| compound | symmetry | case | method | remark | result |
|---|---|---|---|---|---|
| V_O in amorphous In-Ga-Zn-O (In:Ga:Zn = 1:4:1 at. ratio) | - | 174-atom sample no. 4 | HSE06 (relaxed in HSE06) + transition-state theory with r²SCAN prefactors | a learned potential made the glass; not checked against measurements | log10 of the Arrhenius prefactor of the diffusivity in cm²/s for charge +2 between 100 and 400 °C -1.1 |
| diamond-cubic Ge | Fd-3m | substitutional P atom next to a substitutional Bi atom (P_Ge–Bi_Ge), at the measured lattice, charge +1, spin 1/2, about Cs symmetry, nucleus: Ge with 3 Ge at 2.43 Å and 1 Bi at 2.70 Å, 4.48 Å from the atom with the most spin | PBEsol on HSE06 geometries | this charge is never the stable one; rough, as it's sensitive to the k-mesh; the isotropic part lacks core polarization | isotropic ⁷³Ge hyperfine constant -0.58 MHz; ⁷³Ge axial hyperfine parameter b (defined by A∥ = a + 2b) -2.24 MHz |
| rhombohedral TiBaO3 | - | Au dopant on a Ba site (Au_Ba) | DD-RSH-CAM | spin-orbit coupling matters here, and is left out; less sure for a partly filled d or f shell; this method missed its lab check | trap level Et − Ev (1−/1+) 2.44 eV; trap depth Ec − Et (1−/1+) 2.75 eV |
| 4H-SiC | P63mc | Pt on Si's site, 4H polytype, charge +1, spin 1/2, on the hexagonal site of Si, about Cs symmetry, nucleus: C with 4 Si at 1.88 to 1.89 Å, 4.79 Å from the atom with the most spin | HSE06 hybrid DFT | - | A_iso(¹³C) 10.9 MHz; ¹³C anisotropic hyperfine parameter b (A∥ = a + 2b) 2.29 MHz; local spin population from Voronoi analysis 0.021 electrons; l = 0 projected spin population in the atom's PAW sphere 0.002 electrons; net p-electron spin within the atom's projector augmented-wave sphere 0.012 electrons |
| the aqueous cleavage of the Si-N bond of SiF3-N(SiH3)2 (a cluster model of silicon nitride) by acetic acid | - | 3 further explicit waters, etchant at 1 mol/L, associative path | r²SCAN-D4/SMD//B3LYP-D4 | this method missed its lab check; the change with temperature is unreliable; another of the molecules may react from a side branch more easily; ωB97M-V's Si-N barriers are far below those from measured etch rates | log10 k (Eyring, per bond, k in s⁻¹, 80 °C, 1 M etchant) 5.8 |
| Al substituting for Hf at the 180° domain wall on (010) in ferroelectric orthorhombic (Pca2_1) HfO2 | - | with the tetragonal pattern kept and the polar layers in register, at -1% biaxial strain across the polar axis, charge -1, defect at (0, 0, 0) of the non-polar parent's cell, one defect per 53 Å² of wall, wall moving with oxygen staying in its cation tetrahedron | LDA on r²SCAN+rVV10 geometries | not checked against measurements; may be far too low, as this method favours a form midway through the step | barrier to domain-wall motion in the defect-free reference, same wall area 0.128 eV |
| amorphous In-Zn oxide (In:Zn = 5:1) | - | O atom (bonded to 3 In and 1 Zn; 2.86 Å from the defect) at interstitial H (charge -1; as a hydroxyl; nearest metals Zn at 2.5 Å, In at 2.6 Å, In at 2.6 Å, In at 2.7 Å and In at 3.1 Å) | HSE06 on r²SCAN geometries | such values missed their lab check; a learned potential made the glass; it may ionize in a larger cell; metals trap two of the electrons, and in HSE06 such forms are almost never as stable as charge +1; includes a lasting rearrangement of the glass | ¹⁷O quadrupolar coupling constant C_Q 3.47 MHz |
| AlV2C | P6_3/mmc | added Cd atom, having taken the site of one Al, which it pushed off | r2SCAN meta-GGA | - | atomic magnetic moment of cadmium 0 Bohr magnetons; trace of the relaxation volume tensor 21.0 Å³; nearest Cd–V separation 2.75 Å; nearest Cd–Al separation 2.87 Å |
| W thermal ALD process W(CO)6/1,3-cyclohexadiene on W(110) | - | doses: 10 Pa for 2 s then 100 Pa for 10 s, with 5 s purges, chd: 1,3-cyclohexadiene | a mean-field microkinetic model on r²SCAN+rVV10//rev-vdW-DF2 (worse than guessing on published processes) | this model missed its lab check; the model has no sink for the precursor's carbon, so any that stays limits growth; no growth of W, with solid C favoured; that may be false, as this functional puts deposition too far uphill | net GPC (W, 300 °C) 0.00 atoms/nm²; net GPC (W, 400 °C) 0.00 atoms/nm² |
| wurtzite GaN | - | interstitial F atom next to a Ge dopant on a Ga site (F_i–Ge_Ga), charge +1, spin 1/2, about C1 symmetry, nucleus: Ge with 4 N at 1.89 to 1.91 Å, part of the defect, 4.11 Å from the atom with the most spin | r²SCAN on HSE06 geometries | this charge is never the stable one | ⁷³Ge quadrupolar coupling constant -12.7 MHz; local spin population from Voronoi analysis 0.000 electrons |
| tetragonal TiSrO3 | - | vanadium dopant on a Ti site, charge 0, spin 1/2, about C1 symmetry, nucleus: O with 1 Ti at 1.89 Å, 1 V at 1.99 Å and 2 Sr at 2.68 to 2.74 Å, 1.99 Å from the atom with the most spin, mean of 2 alike | r²SCAN on HSE06 geometries | some of the distortion may be the host's own | ¹⁷O quadrupole coupling constant -1.71 MHz; local spin population from Voronoi analysis 0.014 electrons |
| c-Si | - | interstitial C atom next to a substitutional Au atom (C_i–Au_Si), net spin 2 μB at charge +1 and 1 μB at charge 0 | DD-r²SCAN | the same atoms are lower as another defect; the spin is unsure; such values missed their lab check | Eem^vert (e⁻ capture, initial q = +1) 0.94 eV; E_opt (vertical), electron photoionization to the conduction band from charge 0 1.10 eV; E_abs for hole photoemission to the valence band from q = +1 (vertical) 0.21 eV |
| reaction Ru(C6H6)(chd)* → Ru(chd)* + C6H6* on Ru(10-15) precovered with 5.9 O per nm² | - | 1.69 nm² cell, chd: 1,3-cyclohexadiene | rev-vdW-DF2 | the layer rearranges into a higher form than its reference, and a lower one may exist; the search may have missed a lower arrangement of the layer | d(Ru–C) at the transition state for the bond being cleaved 2.88 Å; magnitude of the TS imaginary frequency with the slab atoms held fixed 61 1/cm; Bader charge on the adsorbate in the transition state (net) -0.04 e; ΔE_ZPE‡ for the forward reaction -0.01 eV |
| α-cristobalite SiO2(101) with 4.9 single silanols per nm² | - | etch step (*NH)Si(CH3)3 + HCl(g) → *NH2 + SiCl(CH3)3(g) (HCl breaking the last Si-N back bond), 1.63 nm² cell | r²SCAN+rVV10 | - | final-state length of the newly formed N–H bond 1.02 Å |
| α-Al2O3 | - | interstitial Cu atom (Cu_i), net spin 1 μB at charge 0 and 0 μB at charge -1, in a metastable form at charge 0 | HSE06 hybrid DFT | one charge is never the lowest (negative U) | mass-weighted lattice relaxation ΔQ between the 0 and -1 charge states 4.15 amu^½ Å; max. atomic displacement, 0/-1 0.64 Å |
| adsorbed NH2 on a hydroxylated monoclinic ZrO2(-111) slab with 2.3 terminal OH, 2.3 bridging OH and 2.3 H2O per square nanometre | - | coverage 0.75 per nm², intact | ωB97M-V//r²SCAN+rVV10 | not checked against measurements | adsorption energy, defined as E(adsorbate/surface) − E(surface) − E(free adsorbate) -1.00 eV |